First-principles data

Q: What does ωB97M-V//ωB97X-D3(BJ) give for the gas-phase dissociation Nb(NMe2)4⁺ → Nb(NMe2)3⁺ + NMe2 (remark: not checked against measurements)?
A: The fragmentation energy at 0 K is 3.70 eV.

Task: estimate the ωB97M-V//ωB97X-D3(BJ) result for the gas-phase dissociation PhOMe⁺ → C7H7O (SMILES [CH2]Oc1ccccc1) + H⁺ (parent molecule: anisole) (remark: not checked against measurements).
Answer: fragmentation energy at 0 K 9.50 eV